Simulation summary

SnNaH (P2₁/m) by TASK -> effective mass of electrons 0.14 m_e
Sr2CaSnTe2Se2 (P2/m) by GGA-PBEsol -> effective mass of electrons 0.36 m_e
ordered Ge₀.₃Si₀.₇ (I4̄m2) by GGA-PBEsol -> effective mass of electrons 0.27 m_e
In₄ZnP₄Se (R3m) by r2SCAN+rVV10 -> effective mass of electrons 0.09 m_e